| Crystal | Space group | Theory | Centre of the most intense infrared absorption band [cm^-1] | Intensity of the strongest IR band [km/mol] | Total infrared absorption intensity [km/mol] | Maximum polar-mode LO frequency ωLO [cm^-1] |
|---|---|---|---|---|---|---|
| Sn2OF2 | C2/m | r2SCAN+rVV10 and r2SCAN | 529 | 1074 | 3066 | 639 |
| AgAlSiO4 | I-4 | DFT (r2SCAN) | 978 | 1593 | 4444 | 1069 |
| SbS2 | C2/m | r2SCAN+rVV10 and r2SCAN | 24 | 876 | 1762 | 344 |
| Al2WO6 | P42/mnm | DFT (r2SCAN) | 376 | 2130 | 11567 | 868 |
| Ba2SeS | I41/amd | r2SCAN+rVV10 and r2SCAN | 128 | 427 | 1125 | 239 |
| Ba5Au2O8 | I4/mmm | DFT (r2SCAN) | 481 | 3786 | 8277 | 571 |
| AuF4 | Fdd2 | r2SCAN and HSE06 | 472 | 179 | 881 | 657 |
| K3(CO3)F | R-3c | DFT (r2SCAN) | 1382 | 2453 | 3308 | 1459 |
| SrBiO2(NO3) | Cm | DFT (r2SCAN) | 311 | 1274 | 5023 | 1490 |
| TbCl2F | C2/c | DFT (r2SCAN) | 428 | 283 | 1108 | 524 |
| lithium iron(III) diphosphate (LiFeP2O7) | P21 | r2SCAN+U and HSE06 | 1096 | 2026 | 9859 | 1257 |
| Hf2TiS6 | C2/m | r2SCAN+rVV10 and r2SCAN | 137 | 2405 | 7957 | 363 |
| δ-GaSe | P63mc | r2SCAN+rVV10 and r2SCAN | 213 | 227 | 280 | 310 |
| AuInTe2 | I-42m | r2SCAN+rVV10 and r2SCAN | 145 | 191 | 307 | 195 |
| CuScS2 | P3m1 | DFT (r2SCAN) | 238 | 1523 | 2107 | 395 |
| Cu2ScGaO4 | P-3m1 | DFT (r2SCAN) | 384 | 2699 | 5115 | 762 |
| BaTe3O7 | P21/c | DFT (r2SCAN) | 293 | 682 | 8456 | 792 |
| Ca3MnN3 | Cmcm | r2SCAN and HSE06 | 713 | 1495 | 6626 | 810 |
| SrNiF5 | C2/c | r2SCAN+U and HSE06 | 639 | 515 | 1721 | 718 |
| La4N2Te3 | Pnma | r2SCAN+rVV10 and r2SCAN | 321 | 2738 | 9508 | 542 |
| silicon oxide phosphate (Si5O(PO4)6) | R-3 | DFT (r2SCAN) | 1098 | 4389 | 32310 | 1320 |
| LaBi2O4I | P4/mmm | DFT (r2SCAN) | 245 | 5459 | 8083 | 507 |
| CoFeO(BO3) warwickite | Pnma | r2SCAN+U and HSE06 | 1150 | 1560 | 5985 | 1429 |
| Ca3In2O6 | Pmc21 | DFT (r2SCAN) | 324 | 795 | 7482 | 621 |